DFT results

| formula | space group | functional | result |
|---|---|---|---|
| orthorhombic Pt$_{6}$Ni$_{5}$Fe | Cmmm, No. 65 | DFT-r2SCAN | total DOS at the Fermi energy calculated with SOC 0.87 per eV per atom; atomisation energy per atom including spin-orbit effects 5.04 eV/atom |
| tetragonal ZnAuCu$_{2}$Mg$_{2}$Sc$_{2}$ | P-4m2, No. 115 | DFT-r2SCAN | total DOS at the Fermi energy calculated with SOC 0.54 per eV per atom |
| BaPt2CuZn4 | R-3m | DFT-r2SCAN | total DOS at the Fermi energy calculated with SOC 0.54 per eV per atom |
| rhombohedral AlIn$_{2}$Au$_{4}$Sr | R-3m, No. 166 | DFT-r2SCAN | total DOS at the Fermi energy calculated with SOC 0.31 per eV per atom |
| tetragonal Pt$_{2}$RhW | I-4m2, No. 119 | DFT-r2SCAN | total DOS at the Fermi energy calculated with SOC 0.68 per eV per atom; atomisation energy per atom including spin-orbit effects 6.05 eV/atom |
| BaScSb | P4/nmm | r2SCAN+rVV10 | total DOS at the Fermi energy calculated with SOC 0.58 per eV per atom |
| monoclinic IrLa$_{3}$C$_{4}$ | C2/m, No. 12 | DFT-r2SCAN | total DOS at the Fermi energy calculated with SOC 0.19 per eV per atom; atomisation energy per atom including spin-orbit effects 6.48 eV/atom |
| rhombohedral PtIr$_{3}$Rh$_{3}$ | R-3, No. 148 | DFT-r2SCAN | total DOS at the Fermi energy calculated with SOC 1.08 per eV per atom; atomisation energy per atom including spin-orbit effects 5.74 eV/atom |
| hexagonal GaIr$_{4}$La | P6/mmm, No. 191 | DFT-r2SCAN | total DOS at the Fermi energy calculated with SOC 0.72 per eV per atom |
| tetragonal CrTl$_{2}$Br$_{4}$ | I4/mmm, No. 139 | r2SCAN+U+rVV10 | total DOS at the Fermi energy calculated with SOC 0.11 per eV per atom |
| monoclinic Sn$_{3}$Au$_{2}$Ca$_{2}$ | C2/m, No. 12 | DFT-r2SCAN | total DOS at the Fermi energy calculated with SOC 0.47 per eV per atom |
| orthorhombic IrMn$_{5}$ | Amm2, No. 38 | DFT-r2SCAN | total DOS at the Fermi energy calculated with SOC 0.72 per eV per atom; atomisation energy per atom including spin-orbit effects 3.97 eV/atom |